crystal	system	functional	remark	result
second transition state in the aqueous cleavage of the Si-N bond of Si(NH2)2(OH)-NHSiH3 (a cluster model of silicon nitride) by HF2⁻ with NH4⁺	3 further explicit waters, etchant at 1 mol/L, its parts already together, associative path; at this point: H transfer	B3LYP-D4/C-PCM	-	internuclear distance of the scissile Si–N bond to the leaving group 1.726 angstrom; magnitude of the imaginary vibrational frequency 1028 cm⁻¹
the third transition state in the aqueous cleavage of the Si-N bond of Si(NH2)2(OH)-N(SiH3)2 (a cluster model of silicon nitride) by HF2⁻	3 further explicit waters, etchant at 1 mol/L, associative path; at this point: H transfer	B3LYP-D4/C-PCM	-	internuclear distance of the scissile Si–N bond to the leaving group 1.848 angstrom; magnitude of the imaginary vibrational frequency 354 cm⁻¹
the second transition state in the aqueous cleavage of the Si-N bond of Si(NHSiH3)2F-NHSiH3 (a cluster model of silicon nitride) by H3PO4 with H3O⁺	3 further explicit waters, etchant at 1 mol/L, its parts already together, associative path; at this point: Si-N breaks	B3LYP-D4/C-PCM	-	internuclear distance of the scissile Si–N bond to the leaving group 3.315 angstrom; magnitude of the imaginary vibrational frequency 47 cm⁻¹
fourth transition state in the aqueous cleavage of the Si-N bond of Si(NH2)3-N(CH3)SiH3 (a cluster model of SiCN) by HF with H3O⁺	3 further explicit waters, etchant at 1 mol/L, its parts already together, associative path; at this point: H transfer	B3LYP-D4/C-PCM	-	internuclear distance of the scissile Si–N bond to the leaving group 1.901 angstrom; magnitude of the imaginary vibrational frequency 712 cm⁻¹
intermediate in the aqueous cleavage of the Si-N bond of Si(NHSiH3)2(OH)-NHSiH3 (a cluster model of silicon nitride) by acid hydrolysis with H3O⁺	3 further explicit waters, etchant at 1 mol/L, associative path; at this point: adduct	B3LYP-D4/C-PCM	-	internuclear distance of the scissile Si–N bond to the leaving group 1.992 angstrom
the fourth transition state in the aqueous cleavage of the Si-N bond of SiH(NH2)2-NHSiH3 (a cluster model of hydrogen-rich nitride or polysilazane) by HF with H3O⁺	3 further explicit waters, etchant at 1 mol/L, its parts already together, associative path; at this point: Si-N breaks	B3LYP-D4/C-PCM	-	internuclear distance of the scissile Si–N bond to the leaving group 2.721 angstrom; magnitude of the imaginary vibrational frequency 85 cm⁻¹
gas-phase reaction SiCl3(CH2CH2CH3) + cyclo[NHSiH2NHSiH2] → SiCl2(CH2CH2CH3)(NHSiH2NHSiH2Cl)	second reactant: a molecular model of a silazane ring of two Si; surface modeled: silicon nitride	ωB97X-D3(BJ)	a structure keeps a stray imaginary mode	r(Si-N) for the reacting bond of reactant 2 1.73 angstrom; Mayer bond index for the Si-N bond that reacts in the second reactant 1.05; net atomic charge of the reacting Si in reactant 2 by Hirshfeld partitioning 0.42 e
sixth transition state in the aqueous cleavage of the Si-N bond of Si(NH2)2(OH)-NHSiH3 (a cluster model of silicon nitride) by HF	3 further explicit waters, etchant at 1 mol/L, associative path; at this point: H transfer	B3LYP-D4/C-PCM	-	internuclear distance of the scissile Si–N bond to the leaving group 1.976 angstrom; magnitude of the imaginary vibrational frequency 858 cm⁻¹
fourth intermediate in the aqueous cleavage of the Si-N bond of Si(NH2)3-NHSi(CH3)3 (a cluster model of SiCN) by water (helped by H3PO4)	3 further explicit waters, etchant at 1 mol/L, associative path; at this point: adduct	B3LYP-D4/C-PCM	-	internuclear distance of the scissile Si–N bond to the leaving group 1.758 angstrom
gaseous Si(NEt2)⁺	singlet, cation of: (diethylamido)silicon	ωB97X-D3(BJ)	-	silicon–nitrogen distance 1.655 angstrom
fourth transition state in the aqueous cleavage of the Si-N bond of Si(NH2)2F-NH2 (a cluster model of silicon nitride) by HF with H3O⁺	3 further explicit waters, etchant at 1 mol/L, its parts already together, associative path; at this point: Si-N breaks	B3LYP-D4/C-PCM	-	internuclear distance of the scissile Si–N bond to the leaving group 2.966 angstrom; magnitude of the imaginary vibrational frequency 120 cm⁻¹
gaseous Si(NMe2)(OMe)3	name: (dimethylamino)trimethoxysilane	ωB97X-D3(BJ)	-	silicon–nitrogen distance 1.699 angstrom; shortest Si–O bond length (central atom to ligand) 1.631 angstrom; maximum centre-to-ligand Si–O distance 1.641 angstrom; minimum bond angle θ(N–Si–O) 107 degrees; maximum N–Si–O valence angle 116 degrees; minimum O-Si-O angle 105 degrees
TS1 structure on the aqueous-phase pathway for Si–N scission of Si(CH3)2(NH2)-NHSiH3 (a molecular model of SiCN) by the OH⁻ anion	3 further explicit waters, etchant at 1 mol/L, associative path; at this point: Si-O forms	B3LYP-D4/C-PCM	-	internuclear distance of the scissile Si–N bond to the leaving group 1.756 angstrom; magnitude of the imaginary vibrational frequency 130 cm⁻¹; internuclear distance of the nascent Si–O bond 2.256 angstrom; angle between the forming bond and the leaving-group bond 80 degrees
first intermediate in the aqueous cleavage of the Si-N bond of Si(OSi(OH)3)(OH)2-NHSiH3 (a cluster model of nitride with silica on it) by OH⁻	3 further explicit waters, etchant at 1 mol/L, associative path; at this point: adduct	B3LYP-D4/C-PCM	-	internuclear distance of the scissile Si–N bond to the leaving group 1.760 angstrom
second intermediate in the aqueous cleavage of the Si-N bond of SiF2-NH in the ring SiF2NH(SiH2NH)2 (a cluster model of silicon nitride) by HF with H3O⁺	3 further explicit waters, etchant at 1 mol/L, its parts already together, associative path; at this point: adduct	B3LYP-D4/C-PCM	-	internuclear distance of the scissile Si–N bond to the leaving group 1.991 angstrom
seventh transition state in the aqueous cleavage of the Si-N bond of Si(NH2)2F-NHSiH3 (a cluster model of silicon nitride) by water (helped by HF)	3 further explicit waters, etchant at 1 mol/L, associative path; at this point: Si-N breaks	B3LYP-D4/C-PCM	-	internuclear distance of the scissile Si–N bond to the leaving group 2.812 angstrom; magnitude of the imaginary vibrational frequency 65 cm⁻¹
transition state of the gas-phase reaction RuO4 + Si(NH2)(OSiH3)3 → RuO3(OSi(OSiH3)3)(NH2)	singlet path, step 2 of 2; second reactant: a molecular model of an amino group on oxide; surface modeled: silicon oxynitride	ωB97X-V	-	scissile Si–N bond distance 2.22 angstrom; Mayer bond order of the Si–N bond broken in the reaction 0.39; d(Ru–N) for the bond formed by the reaction 2.03 angstrom; Mayer bond index of the Ru-N bond that the reaction creates 0.91; d(Si–O) for the bond formed by the reaction 1.68 angstrom; Mayer bond index of the Si-O bond that the reaction creates 0.96
reactant complex of the gas-phase ligand exchange Cu(iPr-amd) + SiH3N(CH3)2 → Cu(N(CH3)2) + SiH3N(C(CH3)(NCH(CH3)2))(CH(CH3)2)	singlet; iPr-amd: N,N'-diisopropylacetamidinate	ωB97X-D3(BJ)	-	d(Si–N) for the bond formed by the reaction 4.07 angstrom; Mayer bond index of the Si-N bond that the reaction creates 0.00
fourth transition state in the aqueous cleavage of the Si-N bond of Si(NH2)2(OH)-NHSiH3 (a cluster model of silicon nitride) by water (helped by NH4⁺)	3 further explicit waters, etchant at 1 mol/L, associative path; at this point: Si-N breaks	B3LYP-D4/C-PCM	-	internuclear distance of the scissile Si–N bond to the leaving group 2.499 angstrom; magnitude of the imaginary vibrational frequency 139 cm⁻¹
the second intermediate in the aqueous cleavage of the Si-N bond of Si(NH2)(OH)2-N(SiH3)2 (a cluster model of silicon nitride) by water	3 further explicit waters, in pure water, associative path; at this point: adduct	B3LYP-D4/C-PCM	-	internuclear distance of the scissile Si–N bond to the leaving group 2.025 angstrom
third transition state in the aqueous cleavage of the Si-N bond of Si(NH2)3-NHSiH3 (a cluster model of silicon nitride) by HF with H3O⁺	3 further explicit waters, etchant at 1 mol/L, its parts already together, associative path; at this point: 2 H transfers	B3LYP-D4/C-PCM	-	internuclear distance of the scissile Si–N bond to the leaving group 1.772 angstrom; magnitude of the imaginary vibrational frequency 1027 cm⁻¹
third transition state for Si–N bond cleavage by aqueous H3PO4 in the silicon nitride cluster model SiF3-NHSiH3	3 further explicit waters, etchant at 1 mol/L, associative path; at this point: Si-O forms	B3LYP-D4/C-PCM	-	internuclear distance of the scissile Si–N bond to the leaving group 1.912 angstrom; magnitude of the imaginary vibrational frequency 73 cm⁻¹; internuclear distance of the nascent Si–O bond 3.051 angstrom; angle between the forming bond and the leaving-group bond 70 degrees
first transition state in the aqueous cleavage of the Si-N bond of Si(NHSiH3)2(OH)-NHSiH3 (a cluster model of silicon nitride) by HF2⁻ with NH4⁺	3 further explicit waters, etchant at 1 mol/L, its parts already together, associative path; at this point: Si-F forms	B3LYP-D4/C-PCM	-	internuclear distance of the scissile Si–N bond to the leaving group 1.841 angstrom; magnitude of the imaginary vibrational frequency 138 cm⁻¹; internuclear distance of the nascent Si–F bond 2.243 angstrom; angle between the forming bond and the leaving-group bond 77 degrees
first transition state in the aqueous cleavage of the Si-N bond of Si(OSiH3)(NH2)2-NHSiH3 (a cluster model of silicon oxynitride) by water	3 further explicit waters, in pure water, associative path; at this point: Si-O forms	B3LYP-D4/C-PCM	-	internuclear distance of the scissile Si–N bond to the leaving group 1.696 angstrom; magnitude of the imaginary vibrational frequency 67 cm⁻¹; internuclear distance of the nascent Si–O bond 2.924 angstrom; angle between the forming bond and the leaving-group bond 73 degrees
second TS of H2SO4-promoted hydrolytic Si–N bond scission in aqueous Si(NH2)2(OH)-NHSiH3 (a molecular model of silicon nitride)	3 further explicit waters, etchant at 1 mol/L, its parts already together, associative path; at this point: H transfer	B3LYP-D4/C-PCM	-	internuclear distance of the scissile Si–N bond to the leaving group 1.715 angstrom; magnitude of the imaginary vibrational frequency 696 cm⁻¹
fourth transition state in the aqueous cleavage of the Si-N bond of Si(NH2)F2-N(SiH3)2 (a cluster model of silicon nitride) by acid hydrolysis with H3O⁺	3 further explicit waters, etchant at 1 mol/L, associative path; at this point: Si-N breaks	B3LYP-D4/C-PCM	-	internuclear distance of the scissile Si–N bond to the leaving group 2.685 angstrom; magnitude of the imaginary vibrational frequency 80 cm⁻¹
the intermediate in the aqueous cleavage of the Si-N bond of SiH-NH at a corner of the cage Si4(NH)6, whose other corners bear H (a cluster model of silicon nitride) by HF	3 further explicit waters, etchant at 1 mol/L, associative path; at this point: adduct	B3LYP-D4/C-PCM	-	internuclear distance of the scissile Si–N bond to the leaving group 2.231 angstrom; Si–F distance to the incoming group 1.715 angstrom; angle between the newly bound group and the leaving group at the reaction center 171 degrees
fourth intermediate in the aqueous cleavage of the Si-N bond of Si(NH2)3-NH2 (a cluster model of silicon nitride) by water (helped by acetic acid)	3 further explicit waters, etchant at 1 mol/L, associative path; at this point: adduct	B3LYP-D4/C-PCM	-	internuclear distance of the scissile Si–N bond to the leaving group 1.716 angstrom; Si–O distance to the incoming group 1.667 angstrom; angle between the newly bound group and the leaving group at the reaction center 120 degrees
fourth transition state in the aqueous cleavage of the Si-N bond of SiF3-NHSiH3 (a cluster model of silicon nitride) by NH2OH (by its O)	3 further explicit waters, etchant at 1 mol/L, associative path; at this point: H transfer	B3LYP-D4/C-PCM	-	internuclear distance of the scissile Si–N bond to the leaving group 1.861 angstrom; magnitude of the imaginary vibrational frequency 1032 cm⁻¹
fifth transition state in the aqueous cleavage of the Si-N bond of Si(NHSiH3)3-NH2 (a cluster model of silicon nitride) by water (helped by H3PO4)	3 further explicit waters, etchant at 1 mol/L, associative path; at this point: Si-O breaks	B3LYP-D4/C-PCM	-	internuclear distance of the scissile Si–N bond to the leaving group 1.979 angstrom; magnitude of the imaginary vibrational frequency 40 cm⁻¹
the third transition state in the aqueous cleavage of the Si-N bond of Si(NH2)(OH)2-NHSiH3 (a cluster model of silicon nitride) by HF2⁻	3 further explicit waters, etchant at 1 mol/L, associative path; at this point: H transfer	B3LYP-D4/C-PCM	-	internuclear distance of the scissile Si–N bond to the leaving group 1.999 angstrom; magnitude of the imaginary vibrational frequency 574 cm⁻¹
second intermediate in the aqueous cleavage of the Si-N bond of Si(OH)3-NHCH3 (a cluster model of SiCN) by water	3 further explicit waters, in pure water, associative path; at this point: adduct	B3LYP-D4/C-PCM	-	internuclear distance of the scissile Si–N bond to the leaving group 1.988 angstrom